{"formula": "HfSiO₄ (hafnium orthosilicate)", "sg": "I4₁/amd", "case": "substitutional carbon on the oxygen site", "xc": "DFT-r2SCAN", "remark": "this charge state isn't settled", "QTAIM charge of the C atom with the defect in the +1 charge state [e]": -0.88}
{"formula": "Aurivillius-phase SrBi2Ta2O9", "sg": "Cmc21", "case": "C on O's site, on the 8b site with 1 Ta neighbours at a mean 1.89 Å", "xc": "DFT-r2SCAN", "QTAIM charge of the C atom with the defect in the +6 charge state [e]": 2.33, "QTAIM charge of the C atom with the defect in the -2 charge state [e]": -1.58}